Calculated properties

[PBEsol ΔSCF on r2SCAN geometries] amorphous Al2O3 sandwiched between W(110) electrodes with 6.2 additional O atoms/nm², added Al atom (bonded to 1 O at 1.95 Å and 8 W at 2.65 to 3.18 Å; in the electrode's outer plane) at Al on W's site (in the electrode's outer plane) in a stack (remark: atoms' shifts narrowly missed their lab check; one small model of the interface; the stack has a lower, rebuilt form; includes a wider rearrangement of the stack; the oxide's binding energies are probably too high): Al 2p XPS peak position in binding energy (EF = 0, calibrated to one measured peak) = 73.06 eV
[LAK ΔSCF on r2SCAN geometries] amorphous Al2O3 between TiN(001) electrodes with 5.2 more O per nm², Al atom (bonded to 4 O at 1.75 to 1.92 Å; 2.8 Å from the defect's centre; 3.3 Å into the amorphous Al2O3 from the electrode's outer plane) at an O vacancy (1.9 Å into the amorphous Al2O3 from the electrode's outer plane) in a stack (remark: atoms' shifts narrowly missed their lab check; one small model of the interface; the stack has a lower, rebuilt form; the oxide's binding energies are probably too high): Al 2p XPS peak position in binding energy (EF = 0, calibrated to one measured peak) = 74.92 eV
[r2SCAN ΔSCF] amorphous HfO2 between Ti3AlC(001) electrodes, Al atom (bonded to 7 Ti at 2.68 to 2.92 Å and 1 Hf at 2.75 Å; 3.8 Å from the defect's centre; 0.3 Å into the electrode from the electrode's outer plane) at Si on Hf's site (3.2 Å into the amorphous HfO2 from the electrode's outer plane) in a stack (remark: atoms' shifts narrowly missed their lab check; one small model of the interface; the stack's own moments are left out): Al 2p XPS peak position in binding energy (EF = 0, calibrated to one measured peak) = 71.51 eV